First-principles data

Formula & System & Functional & Remark & Result \\
\hline
alpha-cristobalite SiO$_2$ (101) surface, single silanol coverage 4.9 /nm² & reaction O-H* + Hf(MeCp)2Me(OMe) → O-Hf(MeCp)2(OMe)* + CH4 (first ligand exchange), lateral cell area of 1.63 nm² & ωB97M-V//r²SCAN+rVV10 & r2SCAN+rVV10 missed its lab check on barriers; a higher saddle may lie on the way & activation energy from the adsorbed state 1.15 eV; transition-state energy relative to the separated reactants -0.10 eV; activation energy of the reverse reaction starting from the adsorbed products 2.53 eV; effective energy barrier including the desorption step (largest climb from any state to any later state) 1.15 eV \\
otherwise Cl-covered Si(001)-2×1 & reaction PH2C(CH3)3(g) → PHC(CH3)3* + H* (dissociative adsorption) at the two atoms of one dimer (bare Si and bare Si), 2.36 nm² cell & RPBE//r²SCAN+rVV10 & r2SCAN+rVV10 missed its lab check on barriers & activation energy from the adsorbed state 0.82 eV; transition-state energy relative to the separated reactants -0.07 eV; reverse barrier 1.00 eV \\